| Crystal | Space group | System | Method | Electron work function [eV] |
|---|---|---|---|---|
| Zr3PtN | Cmcm | (110) surface, 12.8 Å film | optPBE-vdW | 3.47 |
| FePt2 | P6_3/mmc, hexagonal | (11-20) surface, film 8.6 angstroms in thickness | DFT-LDA | 5.47 |